compound, symmetry, functional, remark, bulk modulus B_0 [GPa], experimental value
Sc₂SbSe, P-6m2, PET-MAD-S 1.6 (machine-learned potential), -, 76, -
ScZrTi₂P₂, I4mm, GGA-PBEsol, -, 143, -
LaRuP, P4/nmm, GGA-PBEsol, -, 55, -
CaLaS₂, P4/mmm, PET-MAD-S 1.6 (machine-learned potential), -, 75, -
MgZn₄O₅, I-4, SevenNet-l3i5 (machine-learned potential), -, 129, -
CdCo₃O₄, P-4m2, HSE, not the ground state, 134, -
NiAl, P2₁3, PET-OMAD-S (machine-learned potential), -, 153, NiAl (Pm-3m): bulk modulus = 166 GPa
Ti6InPb, Pm-3, GGA-PBEsol, -, 118, -
Mg₂NbPd₂Au, I4/mmm, PET-OMat-S (machine-learned potential), -, 112, -
TaAu₂Cu, P4mm, GGA-PBEsol, -, 187, -
InGa₂Al₃P₆, P-4m2, GGA-PBEsol, -, 83, -
ScIn₃O₆, R3, GGA-PBEsol, -, 171, -